According to r²SCAN on HSE06 geometries, In on Ga's site next to Mg on Ga's site in β-Ga2O3 (C2/m) (charge +1, spin 1, on the Ga site with 6 O at a mean 2.00 Å and the Ga site with 6 O at a mean 2.00 Å, about C1 symmetry, nucleus: Ga with 6 O at 1.92 to 2.12 Å, 2.12 Å from the atom with the most spin) (remark: the isotropic part lacks core polarization; in a test radical the isotropic part was over 25% off the all-electron value) has a Fermi contact term for ⁶⁹Ga of -20.0 MHz and a ⁶⁹Ga anisotropic hyperfine parameter b (A∥ = a + 2b) of 0.26 MHz.

According to HSE06, substitutional Cd on the Ga site next to substitutional Fe on the Ga site (CdGa–FeGa) in wurtzite GaN (charge -1, spin 5/2, about Cs symmetry, nucleus: Ga with 4 N at 1.94 to 1.95 Å, 3.19 Å from the atom with the most spin, mean of 2 alike) (remark: the isotropic part lacks core polarization) has a Fermi contact term for ⁶⁹Ga of 5.69 MHz and a ⁶⁹Ga anisotropic hyperfine parameter b (A∥ = a + 2b) of 0.89 MHz.

According to r²SCAN on HSE06 geometries, substitutional Hf on the Ga site (HfGa) in zinc-blende GaP (#216) (charge 0, spin 1/2, about D2 symmetry, nucleus: Ga with 4 P at 2.35 to 2.37 Å, 3.92 Å from the atom with the most spin, mean of 4 alike) (remark: the isotropic part lacks core polarization; in a test radical the isotropic part was over 25% off the all-electron value) has a Fermi contact term for ⁶⁹Ga of 245 MHz and a ⁶⁹Ga anisotropic hyperfine parameter b (A∥ = a + 2b) of 4.98 MHz.